Calculated properties

According to r²SCAN+rVV10, C16H12Br2F2S2 (P-1) has an electron mass (at 10° from b) of 0.72 m_e, an electron mass (at 9° from the normal to the ab plane) of 2.4 m_e and an electron mass (at 15° from the normal to the bc plane) of 2.8 m_e.
At the r2SCAN level, Er2UO6 (Immm) shows a distance to the next valence band of 0.52 eV.
At the HSE06 level, Cs2NpBr6 (Fm-3m) shows a calculated band gap of 3.24 eV.
At the r2SCAN level, Li2NdReN4 (Pmn2_1) shows a mean electron effective mass of 1.40 m_e.
At the r²SCAN+U+rVV10 level, KCoIrCl6 (C2) shows a formation energy of -1.15 eV/atom.
According to r2SCAN, Au2HfIn (P4/mmm) has a sizes of spin moments (with spin-orbit coupling, Hf) of 0.27 μB.
According to r2SCAN, MgTiZnGa (Pmmm) has a volume of 16.1 Å³/atom.
At the r²SCAN+U level, TlPb2PuBr8 (P2/m) shows an electrons per atom (filled shells, Tl 6s) of 2.0, a band centre from the valence band top (filled shells, Tl 6s) of -3.44 eV, an electrons per atom (filled shells, Tl 6p) of 0.8, an electrons per atom (filled shells, Pb 6s) of 2.0, a band centre from the valence band top (filled shells, Pb 6s) of -6.96 eV and an electrons per atom (filled shells, Pb 6p) of 1.3.